First-principles data

Compound; Space group; System; Theory; Remark; Result
Fe3PtNi4; R-3m; V_Ni^0 center (next to 6 Fe and 6 Ni), cell size N_atoms = 32; r²SCAN; -; "density of states within about 0.4 eV of the Fermi energy 0.794 states/eV per atom; degree of spin polarisation around EF -66.14 %; largest atomic spin magnetic moment 3.082 Bohr magnetons"
TaIr2Ga; I4/mmm; (100) surface, 4.0 Å film; DFT-LDA; -; computed bandgap energy 0.00 eV
ordered YTe0.5S0.5; P63/mmc; -; HSE; -; computed bandgap energy 0.00 eV
(101) scheelite LuVO4 surface; -; 4.5 Å thick film; HSE; -; ionization energy 8.07 eV
(110) TiRu3RhAl3 surface; P4mm; 8.5 Å thick film; GGA-PBEsol; -; workfunction 4.71 eV
β-SrCN2; R-3m; (10-10) surface, 6.8 Å film; HISS; -; electron affinity (EA) 2.79 eV
Sr5Se4Te; I4/m; (001) surface, 6.3 Å film; r²SCAN; -; γ_surf 0.37 J/m2
Sr2HfTe4; Pbam; -; r2SCANh; -; "computed width of the largest electronic gap close to EF 1.193 eV; computed E_gap (HOMO-LUMO) 1.193 eV"
(110) TiV5 surface; C2/m; 10.9 Å thick film; HSEsol; doubtful: it includes the strain energy of another functional's geometry; γ_surf 2.57 J/m2
TiPdSi; Pnma; -; HSE; -; computed E_gap (HOMO-LUMO) 0.028 eV
(101) Cs2RuO2Cl4 surface; I4/mmm; 11.6 Å thick film; HSE; -; ionization energy 7.25 eV
CaEuPBr; P2/m; -; GGA-PBEsol; -; "largest atomic spin magnetic moment 6.562 Bohr magnetons; mixing enthalpy with respect to R-3m Eu2PBr and R-3m Ca2PBr 12.28 meV atom⁻¹"
CuGa4Al; I4/mcm; Sn substituting for Al, 1 in 4; r²SCAN; -; "a 6.328 angstrom; lattice parameter c 10.18 angstrom; average bond length at the dopant site (10 nearest neighbors) 2.854 angstrom; volumetric strain based on volume per atom 3.495 %"
W3GeSi5; -; (110) film, approx. thickness 9 Å, Pd instead of the outermost Ge; HSE; -; density of states within about 0.2 eV of the Fermi energy 0.333 states/eV per atom
CaCoGa4; Pmma; -; r²SCAN; -; cell volume per atom 17.0 Å^3/atom
BaScCuTe3; P21/m; (110) surface, 7.6 Å film; r²SCAN; -; electron affinity (EA) 2.99 eV
V3Se3S; Cm; -; GGA-PBEsol; doubtful: it relaxed to a cell whose proportions differ from the given one's by over 8%; cell volume per atom 16.5 Å^3/atom
rutile-type IrO2; -; -; rMS-RPBEl; -; density of states within about 0.4 eV of the Fermi energy 0.480 states/eV per atom
Sr3Ca3V4O14; Cmmm; -; PET-OMAD-S (machine-learned potential); doubtful: the cell and its end members may not have kept one structure; mixing enthalpy with respect to I4/mmm Sr3V2O7 and I4/mmm Ca3V2O7 8.128 meV atom⁻¹
ZrTiN2; C2/m; (010) surface, 4.7 Å film; PET-OMAD-S (machine-learned potential); -; γ_surf 2.93 J/m2
Mg5Zn3; P63/mcm; Ni substituting for Zn, 1 in 12; GGA-PBEsol; -; density of states within about 0.4 eV of the Fermi energy 0.341 states/eV per atom
(110) Mg5Rh4In surface; P4/mmm; 4.4 Å thick film; PET-OMat-S (machine-learned potential); -; γ_surf 1.23 J/m2
ZrGaAl2; P4/mmm; Hf substituting for Zr, 1 in 8; rSCAN; -; density of states within about 0.4 eV of the Fermi energy 0.418 states/eV per atom
HgPbSSe; P2/m; -; GGA-PBEsol; -; heat of formation -0.23 eV per atom
Ir4Sb4TeS3; R3; -; GGA-PBEsol; -; CBM effective mass 0.67 m_0
In5AlN6; P3m1; neutral In vacancy (site 4 of 5), 36-atom cell, from the pure elements; DFT-LDA; doubtful: it includes the strain energy of another functional's geometry; E_f 6.79 eV
La3YSc4Pt8; I4/mmm; -; PET-MAD-S 1.6 (machine-learned potential); -; cell volume per atom 20.4 Å^3/atom
W2Mo2Co; P1; -; PBEsol+DMFT; -; "largest screened d-shell local moment in the paramagnetic phase 0.982 Bohr magnetons; largest unscreened (instantaneous) d-shell local moment 1.737 Bohr magnetons; mass enhancement m*/m 1.900"
Cu2MnGeSe4; I-42m; Ag substituting for Cu, 1 in 8; v2-sregTM; -; "density of states within about 0.4 eV of the Fermi energy 0.169 states/eV per atom; degree of spin polarisation around EF 16.04 %; total spin magnetic moment of the cell 19.66 Bohr magnetons; largest atomic spin magnetic moment 4.148 Bohr magnetons"
K3OBr; P4/mbm; (100) surface, 18.2 Å film; HSE; -; "mean nearest-neighbour distance 2.729 angstrom; distance between the top and bottom atomic planes of the slab 17.25 angstrom; shortest interatomic distance 2.384 angstrom"
fluorite-type PtSn2; -; Lu_Sn center, 1 out of 16; PET-OMAD-S (machine-learned potential); -; substitution energy E_sub -1.74 eV
(110) Cs4TlCl5 surface; I4; 15.1 Å thick film; HSE; -; computed minimum direct band gap 5.171 eV